CrP2O6 (space group C2/m)
functional: r2SCAN+U
volume per atom: 13 Å³ per atom

TiV2S4 (space group C2/m)
functional: PBEsol
remark: the magnetic order is undecided
largest local moment: 0.45 μB
magnetization: 0.09 T
Fermi-level spin polarization magnitude: 5 %
energy of the lowest non-ferromagnetic order relative to the ferromagnetic state: 3 meV per magnetic atom